DFT results

Q: What does HSE give for the hydrogen–carbon complex (H_i–C_B) in hexagonal BN (at the measured lattice, charge +1, spin 1/2, about C3v symmetry, nucleus: B with 3 N at 1.43 to 1.47 Å, 2.9 Å from the atom with the most spin, mean of 6 alike) (remark: this charge is never the stable one; in a test radical the isotropic part was over 25% off the all-electron value)?
A: The isotropic hyperfine parameter a for ¹¹B is -6.27 MHz and the A_dip(¹¹B) (A∥ = A_iso + 2A_dip) is 1.01 MHz.